| crystal | system | method | remark | result |
|---|---|---|---|---|
| the reaction Al(N(CH3)2)* → Al* + N(CH3)2* on Al/Rh-terminated RhAl(110) | - | optB88-vdW//rev-vdW-DF2 | this method puts whole depositions too far uphill | reaction energy at infinite separation of the adsorbed species 0.84 eV |
| HN(CH3)2* ⟶ N(CH3)2* + H* at the Si-terminated (011) facet of PtSi (lattice constants b < a < c) | - | optB88-vdW//rev-vdW-DF2 | not checked against measurements | reaction energy at infinite separation of the adsorbed species -0.43 eV |
| the reaction RuCl(CO)2* → RuCl(CO)* + CO* on Al-terminated RuAl(100) | - | rev-vdW-DF2 | this method puts whole depositions too far uphill | reaction energy at infinite separation of the adsorbed species 1.23 eV |
| the reaction cyclo[CH2CH2CH2CHCH2CH2CHCH]* → cod* + H* on Ir(111) | cod: 1,5-cyclooctadiene | RPBE//rev-vdW-DF2 | not checked against measurements | reaction energy at infinite separation of the adsorbed species 0.00 eV |
| dissociation of adsorbed CH2CH into adsorbed C2H2 and H on Mo/Si-terminated tetragonal MoSi2(110) | - | r2SCAN+rVV10//rev-vdW-DF2 | not checked against measurements | reaction energy at infinite separation of the adsorbed species -0.46 eV |
| surface reaction CCC_ads → C2_ads + C_ads over Ru(10-11) | - | RPBE//rev-vdW-DF2 | not checked against measurements | reaction energy at infinite separation of the adsorbed species -0.59 eV |
| the reaction TaH3(Cp)* → TaH3* + (Cp)* on Si-terminated TaSi2(10-12) | - | r2SCAN+rVV10//rev-vdW-DF2 | this method puts whole depositions too far uphill; the surface itself rearranges | reaction energy at infinite separation of the adsorbed species 1.52 eV |
| Cu (100) surface, no adsorbates | etch step CCl4(g) → CCl3 (on 4 Cu) + Cl (on 4 Cu), where the CCl3 is held only through its Cl, with no bond from its C to the surface (CCl4 breaking its C-Cl bond), 1.01 nm² surface cell | rev-vdW-DF2//r2SCAN+rVV10 | not checked against measurements; a far lower form of the product probably exists | E(product) − E(separated reactants) -1.43 eV |
| bond scission in adsorbed CH2C(O)CHC(CH2)O yielding CH2CCHC(CH2)O* + O* on the Ni/Si termination of NiSi(010) (Miller indices for b < a < c) | - | rev-vdW-DF2 | not checked against measurements | reaction energy at infinite separation of the adsorbed species -0.71 eV |
| bare Mo(110) slab | reaction MoO2(acac)2 → C10H13MoO6* + H* (by C-H scission; MoO2(acac)2 = bis(acetylacetonato)dioxomolybdenum) at a full inhibitor layer of butanethiol (bound by BuSH → C4H9S* + ½ H2; 5.9 per nm²), less one molecule per cell,, 1.54 nm² supercell | r2SCAN+rVV10 | not checked against measurements; a product has no bond to the surface, and might desorb | energy change of reaction from isolated reactants to adsorbed products -0.14 eV |
| a-Si3N4 surface bearing 4.3 NH2 groups and 4.3 NH groups per nm² | reaction N-H* + HfCp(NMe2)3 → N-Hf(C5H5)(NMe2)2* + HNMe2 (HfCp(NMe2)3 = (cyclopentadienyl)tris(dimethylamido)hafnium) at a full inhibitor layer of methanesulfonic acid (bound by MeSO3H + NH2* → CH3SO3* + NH3; 3.4 per nm²), less one molecule per cell,, 1.16 nm² supercell | HSE06-D3(BJ)//r2SCAN+rVV10 | not checked against measurements; a spectator ligand has slipped on or left its metal; its edge-sharing tetrahedra may be unusually reactive; one patch of a glass that a learned potential made; the slab has a lower form | energy change of reaction from isolated reactants to adsorbed products 0.86 eV |
| BHOC(CF3)(CHC(CF3)(O))* → hfac* + BH* on Rh(111) | hfac: hexafluoroacetylacetonate | RPBE//rev-vdW-DF2 | not checked against measurements | reaction energy at infinite separation of the adsorbed species 0.63 eV |
| decomposition of adsorbed CH3 to adsorbed CH2 and adsorbed H on silicon-terminated TiSi(210) (indexed with b < c < a) | - | RPBE//rev-vdW-DF2 | not checked against measurements | reaction energy at infinite separation of the adsorbed species 0.13 eV |
| amorphous Al2O3 with 7.2 OH per nm² | reaction [C2H5O]* + MoOCl4 → Cl* + [C2H5O]MoOCl3 at a full inhibitor layer of ethanol (bound by EtOH + OH* → C2H5O* + H2O; 5.4 per nm²), 1.11 nm² cell | r2SCAN+rVV10 | not checked against measurements; one patch of a glass that a learned potential made; the slab has a lower form | energy change of reaction from isolated reactants to adsorbed products -0.69 eV; ΔEr for non-interacting reactants going to non-interacting products -0.56 eV |
| the reaction CH3C(O)O* → CH2C(O)O* + H* on Ni(111) | - | optB88-vdW//rev-vdW-DF2 | not checked against measurements | reaction energy at infinite separation of the adsorbed species 0.69 eV |
| dissociation of adsorbed C2H2 into 2 adsorbed CH on the Si-terminated Mo3Si(110) surface | - | r2SCAN+rVV10//rev-vdW-DF2 | not checked against measurements | reaction energy at infinite separation of the adsorbed species 0.45 eV |